First-principles data

Within hybrid DFT (HSE06), Sr2ScUO6 in P21/c, monoclinic is found to have a largest sphere-integrated U moment magnitude of 0.88 μB.